| Formula | Space group | Method | Remark | Energy of mixing from Hf2ZrCN2 and Mo2ZrCN2 in the I4/mmm structure [meV/atom] |
|---|---|---|---|---|
| C₂Hf₃MoN₄Zr₂ | Amm2, orthorhombic | GGA-PBEsol | doubtful: the cell and its end members may not have kept one structure | -2.400 |